First-principles data

Calculations on a C atom (in C6H14NSi; bonded to 2 H, N and C; one of 2 alike) of the adsorbed product of the step O-H* + SiMe3(NC4H8) → O-SiMe2(NC4H8)* + CH4 on α-cristobalite SiO2(101) with 4.9 single silanols per nm² (coverage 0.61 per nm²) with PBEsol ΔSCF on r²SCAN+rVV10 geometries (remark: its lab check passed, but had no case like this; the product may have lower forms) yield a core-level C 1s binding energy (from the vacuum level of the adsorbate-free surface, calibrated to one measured line) of 291.09 eV.